Simulation summary

formula & system & theory & remark & initial-state chemical shift of the In 1s binding energy from its mean in the defect-free film [eV] & change in the atom's initial-state In 1s binding energy on introducing the defect [eV] \\
\hline
InGaZnO$_{4}$ in the amorphous state & In atom (bonded to 5 O; to 6 O without the defect; 2.43 Å from the defect) at an O vacancy (charge +2; the missing O was bonded to 2 In and 1 Zn; nearest metals Zn at 2.1 Å, In at 2.2 Å, In at 2.4 Å, Ga at 3.1 Å and Ga at 3.4 Å) & DFT (r2SCAN) & not checked against measurements; a learned potential made the glass; without the cell's charged background, about 0.2 eV higher per unit of positive charge; with the core hole its sign may differ & 0.15 & 0.63 \\